DFT (r2SCAN) run on tetragonal titanium trialuminide in I4/mmm, no. 139, Pᵢ migration, phosphorus kicking out lattice Al, top saddle of the three-dimensional diffusion network, P next to 5 Al and 2 Ti, host Al pushed off their sites finished: Bader charge of P = -2.49 e, Bader volume of P = 23.1 Å³
DFT (r2SCAN) run on zinc-blende gallium monophosphide in F4̄3m, no. 216, tungsten substitutional on gallium, net charge -1 e finished: Bader charge of P (mean over 4 atoms 2.3 Å from the defect's centre) = -0.79 e, Bader charge of Ga (mean over 3 atoms 3.8 Å from the defect's centre) = 0.77 e, Bader charge of Ga (mean over 8 atoms 3.9 Å from the defect's centre) = 0.77 e
DFT (r2SCAN) run on an extra P atom in amorphous Ru72B28, relaxed from the largest voids, mean over sites (remark: a learned potential made the glass) finished: Bader charge of P (at rest) = -0.17 e, Bader volume of P (at rest) = 11.6 Å³, magnetic moment of P (at rest) = 0 μB, distance from P to its nearest atom (at rest) = 2.23 Å
DFT (r2SCAN) run on cubic platinum in Fm3̄m, no. 225, Pᵢ migration, highest saddle point along the three-dimensional migration path, P with 7 Pt in its first coordination shell (remark: run without spin, though r2SCAN would give the crystal moments) finished: Bader charge of P = 1.17 e, Bader volume of P = 8.4 Å³
DFT (r2SCAN) run on zircon-type hafnium(IV) silicate, phosphorus–aluminum defect pair (P_Si–Al_Si), charge 0, atom: P with 4 O at 1.54 to 1.55 Å, part of the defect finished: Bader charge of P (ground state) = 3.75 e
DFT (r2SCAN) run on trigonal Ni₂Al₃ in P3̄m1, no. 164, P bound to the Ni vacancy, P adjacent to 8 Al and 3 Ni finished: Bader charge of P = -2.09 e, Bader volume of P = 24.0 Å³
DFT (r2SCAN) run on zinc-blende indium monophosphide in F4̄3m, no. 216, phosphorus–oxygen defect pair (P_In–O_P), charge +3, atom: P with 1 O at 1.52 Å and 3 P at 2.25 Å, part of the defect finished: Bader charge of P (ground state) = 1.24 e, change in the Bader charge of P (from the perfect crystal) = 2.06 e
DFT (r2SCAN) run on cubic Mo₃Al in Pm3̄n, no. 223, phosphorus at an interstitial site, preferred site, P with 3 Mo and 2 Al as neighbors, host Mo displaced from regular lattice positions finished: Bader charge of P = -1.47 e, Bader volume of P = 16.0 Å³
r²SCAN on r²SCAN+rVV10 geometries run on bare GaN(10-10), P atom (bonded to 3 H, and to Ga of the surface) of intact adsorbed PH3, coverage 1.01 per nm² finished: Bader charge of P (ground state) = 1.50 e, Bader charge of P (with the core hole, counting its charge) = 0.23 e, adsorbate's gain of Bader electrons with the core hole (which overstates the charge transfer) = 0.34
DFT (r2SCAN) run on P interstitial in a-W₄N, relaxation started from the biggest holes in the network, averaged over sites (remark: a learned potential made the glass) finished: Bader charge of P (at rest) = -1.10 e, Bader volume of P (at rest) = 14.8 Å³, magnetic moment of P (at rest) = 0 μB, distance from P to its nearest atom (at rest) = 2.35 Å